Calculated properties

1. hexagonal Na3Li3Bi2 [P-6m2, no. 187]: PBE elastic constant C33 46.67 GPa, elastic constant C44 5.85 GPa
2. germanium selenide, 2D sheet: HSE06@PBE calculated band gap 1.62 eV
3. trigonal Mg2ZnO3 (10-10) surface [P-3m1, no. 164], 7.8 Å film: PBE+rVV10L ionization energy 4.09 eV
4. rhombohedral Ga3Al2NP4 [R3m, no. 160]: r²SCAN+D4 (remark: doubtful: it includes the strain energy of another functional's geometry) formation energy -0.52 eV per atom
5. wurtzite indium nitride (10-10) surface, 6.2 Å film: PW91 electron affinity 4.58 eV; vs experiment: InN (P63mc): electron affinity 5.8 eV
6. monoclinic Bi4Sb4Te3Se3 [Cm, no. 8]: PBEsol (remark: doubtful: it includes the strain energy of another functional's geometry) formation energy -0.14 eV per atom
7. trigonal Ti2Sn3S5Se5 [P3m1, no. 156]: LDA (remark: doubtful: it includes the strain energy of another functional's geometry) formation energy -0.73 eV per atom
8. monoclinic Fe2CoNiB2 [Cm, no. 8]: PBEsol magnetic moment 0.84 μB per atom
9. monoclinic CoNi6 (100) surface [C2/m, no. 12], 5.0 Å film: vdW-DF (remark: doubtful: it includes the strain energy of another functional's geometry) surface energy 2.33 J/m²
10. monoclinic Ti3IrSi4 [Pm, no. 6]: PBEsol lattice constant a 4.896 Å, lattice constant b 3.765 Å, lattice constant c 6.133 Å
11. monoclinic HfSnO4 [Cm, no. 8], neutral Hf-on-Sn antisite (Hf(Sn)) (site 2 of 2), 36-atom cell, from the pure elements: PBEsol (remark: doubtful) formation energy -5.62 eV
12. tetragonal bismuth oxyselenide (101) surface [I4/mmm, no. 139], 11.1 Å film: PBEsol ionization energy 4.63 eV; vs experiment: Bi2O2Se (I4/mmm): ionisation energy 5.1 eV (n-type, valence band level)